1. α-quartz silicon(IV) oxide, F replacing O paired with interstitial H (F_O–H_i), μ_tot(q = +1) = 1 μB, μ_tot(q = 0) = 0 μB: DFT (r2SCAN) (remark: one charge is never the lowest (negative U); such energies were too low in their lab check) E_em for electron capture at q = +1 (vertical, if radiative) 2.38 eV, vertical optical transition energy for hole ionization at q = +1 4.23 eV
2. amorphous indium gallium zinc oxide with an atomic ratio of In:Ga:Zn = 3:2:1, Zn atom (bonded to 4 O at 1.93 to 2.06 Å), defect-free, melt-quenched sample 8: LAK on r2SCAN geometries (remark: such values missed their lab check; a learned potential made the glass) C_Q(⁶⁷Zn) -20.2 MHz